r2SCAN+rVV10 gives perovskite BaTiO3 with 2 K at Ba sites and 2 Ta at Ti sites among 8 formula units (one special quasirandom structure, stress-free, monoclinic Cm) (remark: not checked against measurements) an average Ta–ligand bond length of 1.992 angstrom, a minimum bond length around Ta of 1.971 angstrom, a Ta-site ECoN of 6, a maximum tantalum offset with respect to its site in the ideal structure of 0.05 angstrom and a maximum oxygen offset with respect to its site in the ideal structure of 0.06 angstrom.
r2SCAN+rVV10 gives m-phase HfO2 (P21/c) containing yttrium at 6.25% and tantalum at 6.25% of all cations (+2% biaxial strain relative to the polar phase's (001) plane, lowest-energy orientation for this phase, one Hf28Y2Ta2O64 SQS cell) a mean bond distance of Ta to its bonded neighbours of 2.039 angstrom.